Computed values

Formula & Case & Method & Remark & Removal energy of the most easily removed site found, with surface species providing any ligands [eV] \\
\hline
S-covered Al(111) at a coverage of 7.3 S atoms/nm², starting from the clean surface & removal of one surface atom as Al(g), periodic surface cell, 0.83 nm² in area & r²SCAN+rVV10 & not checked against measurements; a rebuilt layer, which a real surface needn't reach; an upper bound & 4.02 \\
Si(110) with a full top-site H termination (one H per top Si atom) after adsorbing 3.2 H per nm² & removal of one surface atom as SiH4(g), periodic surface cell, 1.25 nm² in area & rev-vdW-DF2//r²SCAN+rVV10 & not checked against measurements; a rebuilt layer, which a real surface needn't reach; an upper bound & 1.74 \\
initially bare TiN(111), ending in Ti, after replacing 6.5 N per nm² by 3 Cl each & removal of one surface atom as TiCl4(g), periodic surface cell, 0.93 nm² in area & rev-vdW-DF2//r²SCAN+rVV10 & not checked against measurements; a rebuilt layer, which a real surface needn't reach; an upper bound; r2SCAN+rVV10's magnetism here may be an artefact; the slab may be too thin & 2.36 \\
AlN(10-10), with one OH on each top Al and one H on each top N, after replacing 6.5 OH per nm² by F & removal of one surface atom as AlF3(g), 0.93 nm² cell & HSE06//r²SCAN+rVV10 & not checked against measurements; an upper bound; the starting surface has a lower form & 7.20 \\
Si0.5Ge0.5(100)-(2×1), initially with one H on each dimer atom, in which 6.5 H per nm² have been swapped for Br & removal of one surface atom as GeBr(g), periodic surface cell, 1.23 nm² in area & r²SCAN+rVV10 & not checked against measurements; an upper bound; one random arrangement of the alloy & 5.10 \\
HCl/m-ZrO2(-111) at a coverage of 6.8 HCl per nm², starting from the clean surface & removal of one surface atom as H2O(g), periodic surface cell, 1.33 nm² in area & HSE06//r²SCAN+rVV10 & not checked against measurements; a rebuilt layer, which a real surface needn't reach; an upper bound & 1.09 \\
O-covered Cu(110) at a coverage of 22.3 O atoms/nm², starting from the clean surface & removal of one surface atom as CuO(g), periodic surface cell, 0.72 nm² in area & rev-vdW-DF2//r²SCAN+rVV10 & not checked against measurements; a rebuilt layer, which a real surface needn't reach; an upper bound; r2SCAN+rVV10's magnetism here may be an artefact & 5.13 \\
α-Al2O3(0001) following HCl adsorption on the bare surface to θ = 10.2 nm⁻² & removal of one surface atom as H2O(g), periodic surface cell, 1.37 nm² in area & HSE06//r²SCAN+rVV10 & not checked against measurements; a rebuilt layer, which a real surface needn't reach; an upper bound & 1.53 \\
F/Ge(100), coverage 7.8 F nm⁻², adsorbed on the clean p(2×2) buckled-dimer reconstruction & removal of one surface atom as GeF4(g), periodic surface cell, 1.28 nm² in area & RPBE//r²SCAN+rVV10 & not checked against measurements; a rebuilt layer, which a real surface needn't reach; an upper bound & 1.64 \\
(010)-oriented NiSi (Pnma axes, b shortest) with 10.6 fluorine atoms per square nanometer adsorbed on its previously bare surface & removal of one surface atom as SiF4(g), periodic surface cell, 1.13 nm² in area & r²SCAN+rVV10 & not checked against measurements; a rebuilt layer, which a real surface needn't reach; an upper bound; the starting surface has a lower form & 1.12 \\
clean (111) surface of palladium & removal of one surface atom as Pd(g), periodic surface cell, 0.79 nm² in area & r²SCAN+rVV10 & not checked against measurements; an upper bound; its electronic state is in doubt; r2SCAN+rVV10's magnetism here may be an artefact & 5.48 \\
initially bare Mo(110), after adsorbing 4.8 N per nm² & removal of one surface atom as Mo(g), 0.84 nm² cell & rev-vdW-DF2//r²SCAN+rVV10 & not checked against measurements; an upper bound & 7.32 \\
initially clean bixbyite In2O3(111) after adsorption of 5.1 HF/nm² & removal of one surface atom as H2O(g), periodic surface cell, 1.78 nm² in area & RPBE//r²SCAN+rVV10 & not checked against measurements; a rebuilt layer, which a real surface needn't reach; an upper bound & 0.38 \\
(101) surface of anatase TiO2, initially clean, following adsorption of 7.8 HCl nm⁻² & removal of one surface atom as H2O(g), periodic surface cell, 1.16 nm² in area & HSE06//r²SCAN+rVV10 & not checked against measurements; an upper bound & 0.50 \\
initially bare wurtzite ZnO(10-10), after adsorbing 1.5 HBr per nm² & removal of one surface atom as H2O(g), 1.34 nm² cell & rev-vdW-DF2//r²SCAN+rVV10 & not checked against measurements; an upper bound & 3.41 \\
initially bare monoclinic HfO2(-111), after replacing 6.9 O per nm² by 2 F each & removal of one surface atom as HfF4(g), 1.31 nm² cell & HSE06//r²SCAN+rVV10 & not checked against measurements; an upper bound & 3.48 \\